Formula, Symmetry, System, Functional, Remark, Result
wurtzite AlN, P63mc, "Ga on Al's site next to a vacancy of N, charge +2, spin 1/2, about Cs symmetry, nucleus: N with 3 Al at 1.88 to 1.91 Å and 1 Ga at 1.90 Å, 1.9 Å from the atom with the most spin", PBEsol on HSE06 geometries, -, ¹⁴N Fermi contact hyperfine constant 4.71 MHz; ¹⁴N dipolar HFCC A_dip (A∥ = A_iso + 2A_dip) 2.51 MHz; quadrupolar coupling constant C_Q for nitrogen-14 1.49 MHz; net spin within the atom's Voronoi cell 0.048 electrons
wurtzite GaN, P63mc, "Re on Ga's site, charge +3, spin 1/2, about Cs symmetry, nucleus: N with 1 Re at 1.86 Å and 3 Ga at 2.06 to 2.14 Å, 1.86 Å from the atom with the most spin", r²SCAN on HSE06 geometries, in a test radical the isotropic part was over 25% off the all-electron value, ¹⁴N Fermi contact hyperfine constant 0.60 MHz; ¹⁴N dipolar HFCC A_dip (A∥ = A_iso + 2A_dip) 2.67 MHz
c-boron nitride, -, "Mg-Mg pair (Mg_{B}–Mg_{B}), charge 0, spin 1, about C2v symmetry, nucleus: N with 2 B at 1.46 to 1.47 Å and 2 Mg at 1.86 Å, with the most spin", PBEsol on HSE06 geometries, probably depends on the cell's size; a mean over unlike nuclei or directions, ¹⁴N Fermi contact hyperfine constant 4.12 MHz; ¹⁴N dipolar HFCC A_dip (A∥ = A_iso + 2A_dip) 9.62 MHz; net spin within the atom's Voronoi cell 0.381 electrons